crystal & system & method & remark & EB(Ir 4f7/2) (EF = 0, calibrated to one experimental line) [eV] & Ir 4f7/2 chemical shift referenced to the substrate's own Ir 4f7/2 line [eV] & Ir 4f7/2 BE shift from the substrate line (initial-state part only) [eV] & final-state term of ΔEB(Ir 4f7/2) relative to the substrate peak [eV] \\
\hline
clean (111) surface of iridium & surface Ir atom (bonded to 9 Ir, and to C of the adsorbate; 0.1 Å above the adsorbate-free surface's top heavy atom; one of 3 alike) beside the adsorbed product of the step Pt(MeCp)Me3 → Pt(MeCp)Me2* + Me*, surface coverage 0.98 nm⁻² & r2SCAN ΔSCF on r2SCAN+rVV10 geometries & its lab check passed, but had no case like this; the product may have lower forms & 60.51 & -0.30 & -0.41 & 0.11 \\